Within r2SCAN+SOC, the point defect Ba_W in hexagonal tungsten silicide (1 in 9) is found to have a calculated E_gap (HOMO-LUMO) of 0.000 eV.